Within DFT-r2SCAN, a (11-2) slab of Ir₂Mn in Cm is found to have a γ_surf of 2.46 J/m².

Within r2SCAN+rVV10, the (211) surface of Ca5Pt3 in I4/mcm is found to have a γ_surf of 0.84 J/m².

A (201) slab of Pt₅Mg₂Ge in Pbam was studied in DFT-r2SCAN, where its γ_surf equals 1.49 J/m².

A (010) slab of RbNbO₃ (rubidium niobate) in P-1 was studied in DFT-r2SCAN (remark: perhaps lowered by a distortion), where its γ_surf equals 0.81 J/m².

Within DFT-r2SCAN, a (211) slab of Al₄CoCe in Pmma is found to have a γ_surf of 1.42 J/m².

Within DFT-r2SCAN, a (130) slab of Hf₄SrN₆ in Cmcm is found to have a γ_surf of 1.40 J/m².

A (011) slab of double perovskite strontium zinc tungstate in P2₁/c was studied in DFT-r2SCAN (remark: perhaps lowered by a distortion), where its γ_surf equals 1.05 J/m².

Within DFT-r2SCAN, a (20-1) slab of Zn₂La₄N in C2/m is found to have a γ_surf of 0.77 J/m².